GaN (P63mc) with O on 2.78% of the N sites (1.2×10²¹ cm⁻³), periodic array of neutral dopants, at the undoped r2SCAN lattice, no spin-orbit coupling by LAK on r2SCAN geometries (remark: not checked against measurements) => penetration of the Fermi level into the conduction band 1.253 eV
Se-doped InAs (F-43m, 5.6×10²⁰ cm⁻³, 3.12% of As sites substituted), neutral dopants in a periodic supercell, lattice constants fixed at the undoped r2SCAN+rVV10 values, without SOC by LAK on r2SCAN geometries (remark: not checked against measurements; the sampled k-points may miss some valleys) => Fermi energy above the conduction band edge for jellium doping of the pure host to the same electron density 1.182 eV
tungsten-doped In$_{2}$O$_{3}$ (Ia-3) with [W_In] = 1.9×10²¹ cm⁻³ (6.25% of that sublattice), ordered array of neutral impurities, 6 nearest-neighbor O, pure host's r2SCAN lattice, local symmetry 2, spin-orbit coupling neglected by TASK on r2SCAN geometries (remark: not checked against measurements; another form is close in energy, and other methods may prefer it) => Fermi energy measured from the bottom of the conduction band for rigid filling of the undoped host bands with as many electrons 1.593 eV, electronic density of states at E$_{F}$ from the undoped band structure, rigidly filled with the same number of conduction electrons 2.4e+21 per eV per cm³
4H polytype of SiC (P6₃mc) with antimony substituted for 2.08% of its silicon atoms (1.0×10²¹ dopants per cm³), neutral dopant in a periodic supercell, hexagonal site with 4 C neighbors, undoped r2SCAN lattice parameters, 3m site symmetry, without SOC by HSE06 on r2SCAN geometries (remark: not checked against measurements; another form is close in energy, and other methods may prefer it) => Fermi energy above the conduction band edge for jellium doping of the pure host to the same electron density 0.334 eV
S-doped InAs (F-43m, 5.6×10²⁰ cm⁻³, 3.12% of As sites substituted), neutral dopants in a periodic supercell, lattice constants fixed at the undoped r2SCAN+rVV10 values, without SOC by LAK on r2SCAN geometries (remark: not checked against measurements) => Fermi energy measured from the bottom of the conduction band for rigid filling of the undoped host bands with as many electrons 1.183 eV, electronic density of states at E$_{F}$ from the undoped band structure, rigidly filled with the same number of conduction electrons 3.2e+21 per eV per cm³
rhombohedral (R3m) InGaZnO$_{4}$ in which 6.25% of the In is replaced by Ge ([Ge] = 7.7×10²⁰ cm⁻³), non-SOC calculation, crystal with distinct Ga and Zn layers, ordered array of charge-neutral dopants, undoped lattice constants from r2SCAN by TASK on r2SCAN geometries (remark: not checked against measurements) => penetration of the Fermi level into the conduction band 0.913 eV
InGaZnO$_{4}$:Ti (R3m, 25% substitution on the Zn site, [Ti] = 3.1×10²¹ cm⁻³), non-SOC calculation, crystal with distinct Ga and Zn layers, ordered array of charge-neutral dopants, undoped lattice constants from r2SCAN by TASK on r2SCAN geometries (remark: not checked against measurements; dopant states pin the Fermi level, so the carrier count is an estimate) => penetration of the Fermi level into the conduction band 1.581 eV
GaAs (F-43m) with Se on 3.12% of the As sites (6.9×10²⁰ cm⁻³), periodic array of neutral dopants, at the undoped r2SCAN lattice, no spin-orbit coupling by r2SCAN (remark: not checked against measurements; the sampled k-points may miss some valleys) => Fermi energy above the conduction band edge for jellium doping of the pure host to the same electron density 0.744 eV